InGaZnO4 (P2/m), interstitial F, Ga and Zn ordered in rows, charge 0, spin 1/2, about Cs symmetry, nucleus: Ga with 4 O at 1.81 to 1.86 Å, 1.81 Å from the atom with the most spin by hybrid DFT (HSE06) (remark: the isotropic part lacks core polarization) -> principal ⁶⁹Ga hyperfine value (smallest in size) -75.9 MHz, principal ⁶⁹Ga hyperfine value (middle in size) -79.9 MHz, principal ⁶⁹Ga hyperfine value (largest in size) -80.8 MHz
beta-Ga2O3, Mg–vacancy defect pair (Mg_Ga–V_O), charge 0, spin 1/2, on the O site with 3 Ga at a mean 1.91 Å and the Ga site with 6 O at a mean 2.00 Å, about C1 symmetry, nucleus: Ga with 3 O at 1.84 to 1.87 Å, with the most spin by hybrid DFT (HSE06) (remark: this charge is never the stable one; the isotropic part lacks core polarization) -> principal ⁶⁹Ga hyperfine value (smallest in size) 2333 MHz, principal ⁶⁹Ga hyperfine value (middle in size) 2333 MHz, principal ⁶⁹Ga hyperfine value (largest in size) 2572 MHz
wurtzite GaN (P63mc), N on Ga's site, charge +1, spin 1/2, about C3v symmetry, nucleus: Ga with 4 N at 1.93 to 1.94 Å, 4.9 Å from the atom with the most spin by hybrid DFT (HSE06) (remark: rough, as it's sensitive to the k-mesh; the isotropic part lacks core polarization) -> principal ⁶⁹Ga hyperfine value (smallest in size) 5.96 MHz, principal ⁶⁹Ga hyperfine value (middle in size) 5.96 MHz, principal ⁶⁹Ga hyperfine value (largest in size) 7.95 MHz
gallium arsenide (GaAs), H interstitial, charge 0, spin 1/2, about C3v symmetry, nucleus: Ga with 4 As at 2.43 to 2.46 Å, 6.8 Å from the atom with the most spin, mean of 3 alike by hybrid DFT (HSE06) (remark: this charge is never the stable one; the isotropic part lacks core polarization) -> principal ⁶⁹Ga hyperfine value (smallest in size) 60.2 MHz, principal ⁶⁹Ga hyperfine value (middle in size) 61.6 MHz, principal ⁶⁹Ga hyperfine value (largest in size) 66.7 MHz